NbTi2CN2 (R-3m) by linear response in r²SCAN -> λep 0.58
Zr4Nb4Ni intermetallic (Cmcm) by linear response in PBEsol (remark: relaxed again into space group Fmmm) -> λep 1.17
Zr2TaNb6Pb intermetallic (P4/mmm) by linear response in r²SCAN -> λep 1.23
nickel zinc arsenide NiZnAs (F-43m), spin-orbit: if heavy by linear response in r²SCAN -> λep 0.75
Cu7Ag intermetallic (Pmmm) by linear response in r²SCAN -> λep 0.13
Mg3B5C (R32) by linear response in r²SCAN -> λep 0.19
zirconium titanium oxide ZrTi2O (Cmmm), spin-orbit: if heavy by linear response in r²SCAN -> λep 0.33
BeCr2SiB2 (Amm2) by linear response in r²SCAN -> λep 0.15